InGaZnO4 (amorphous, quench rate = 3 K/ps), O atom (bonded to 1 In and 2 Ga; 3.56 Å from the defect) at an O vacancy holding one H (charge -1; as H on metal; the missing O was bonded to 1 In, 1 Ga and 2 Zn; nearest metals Zn at 1.6 Å, Zn at 1.9 Å, Ga at 2.2 Å, In at 2.6 Å and Ga at 3.0 Å) | HSE06 on r2SCAN geometries (remark: such values missed their lab check; a learned potential made the glass; metals trap two of the electrons, and in HSE06 such forms are almost never as stable as charge +1; the sign means little, as η is near 1) | quadrupole coupling C_Q of ¹⁷O: 2.43 MHz
amorphous indium zinc oxide with an atomic In:Zn ratio of 1:3, O atom (bonded to 1 In and 3 Zn; 3.32 Å from the defect) at an O vacancy (charge 0; the missing O was bonded to 2 In and 2 Zn; nearest metals In at 1.7 Å, Zn at 2.3 Å, In at 2.5 Å, Zn at 2.6 Å and Zn at 3.1 Å) | LAK on r2SCAN geometries (remark: such values missed their lab check; a learned potential made the glass; it may ionize in a larger cell; includes a lasting rearrangement of the glass) | quadrupole coupling C_Q of ¹⁷O: -1.69 MHz
amorphous In-Ga-Zn-O (In:Ga:Zn = 1:1:2), O atom (bonded to 1 Ga and 3 Zn; 2.91 Å from the defect) at interstitial H (charge -1; as H on metal; nearest metals Zn at 1.7 Å, In at 1.9 Å, Zn at 2.3 Å, Zn at 2.9 Å and Ga at 3.1 Å) | DFT-r2SCAN (remark: such values missed their lab check; a learned potential made the glass; usually not the lowest form at this charge; includes a lasting rearrangement of the glass; the sign means little, as η is near 1) | quadrupole coupling C_Q of ¹⁷O: -1.18 MHz | field-gradient asymmetry η: 0.92
amorphous In-Ga-Zn oxide (In:Ga:Zn = 2:2:1), O atom (bonded to 2 In and 1 Ga; 2.72 Å from the defect) at interstitial H (charge -1; as H on metal; nearest metals In at 1.9 Å, In at 2.0 Å, Ga at 2.8 Å, Ga at 3.0 Å and In at 3.3 Å) | DFT-r2SCAN (remark: such values missed their lab check; a learned potential made the glass; usually not the lowest form at this charge) | quadrupole coupling C_Q of ¹⁷O: 6.09 MHz | field-gradient asymmetry η: 0.57
amorphous In-Ga-Zn oxide (In:Ga:Zn = 1:3:2), O atom (bonded to 2 Ga and 1 Zn; 3.02 Å from the defect) at an O vacancy (charge +2; the missing O was bonded to 2 Ga and 1 Zn; nearest metals Ga at 2.3 Å, Zn at 2.7 Å, Ga at 3.2 Å, Ga at 3.4 Å and Zn at 3.5 Å) | LAK on r2SCAN geometries (remark: such values missed their lab check; a learned potential made the glass) | quadrupole coupling C_Q of ¹⁷O: 4.63 MHz
amorphous gallium zinc oxide with an atomic Ga:Zn ratio of 1:2, O atom (bonded to 1 Ga and 2 Zn at 1.82 to 1.93 Å), no defects, quench #2 | LAK on r2SCAN geometries (remark: such values missed their lab check; a learned potential made the glass; the sign means little, as η is near 1) | quadrupole coupling C_Q of ¹⁷O: -4.17 MHz